Compound; Symmetry; Functional; Result
actinium copper ruthenium oxide (Ac2CuRuO6); I4/m, no. 87; r2SCAN+U; "plasma energy 0.23 eV; √⟨v_F²⟩ 0.96 ×10⁵ m/s; bulk resistivity × electron mean free path 960 ×10⁻¹⁶ Ω m²; lowest free-carrier plasma energy 0.14 eV; ωp,max 0.27 eV; ρ × λ (best axis) 753 ×10⁻¹⁶ Ω m²"
iridium gold boride (Ir2AuB2); I4/mmm, no. 139; r2SCAN; "plasma energy 4.93 eV; √⟨v_F²⟩ 6.68 ×10⁵ m/s; bulk resistivity × electron mean free path 14.4 ×10⁻¹⁶ Ω m²; lowest free-carrier plasma energy 1.40 eV; ωp,max 5.96 eV; ρ × λ (best axis) 9.88 ×10⁻¹⁶ Ω m²"
Sc-Ag-Ga compound Sc4AgGa3; P4/mmm, no. 123; r2SCAN; "plasma energy 2.93 eV; √⟨v_F²⟩ 3.24 ×10⁵ m/s; bulk resistivity × electron mean free path 20.6 ×10⁻¹⁶ Ω m²; lowest free-carrier plasma energy 2.90 eV; ωp,max 3.00 eV; ρ × λ (best axis) 20.2 ×10⁻¹⁶ Ω m²"
Hf-Nb-Ru compound HfNbRu2; Fm-3m, no. 225; r2SCAN; "plasma energy 4.76 eV; √⟨v_F²⟩ 4.15 ×10⁵ m/s; bulk resistivity × electron mean free path 10.3 ×10⁻¹⁶ Ω m²; current spin polarisation P 5 %"